Ta<sub>5</sub>W<sub>11</sub> (Pm) | DFT-PBEsol | magnetic moment: 0.00 μ_B/atom
K<sub>4</sub>ZnAs<sub>2</sub> (R-3m) | HSE06+D3 | magnetic moment: 0.00 μ_B/atom
BaCaAg<sub>3</sub> (Cmcm) | DFT-r2SCAN | magnetic moment: 0.00 μ_B/atom
AgInTeSe (I2<sub>1</sub>2<sub>1</sub>2<sub>1</sub>) | r2SCAN+rVV10 | magnetic moment: 0.00 μ_B/atom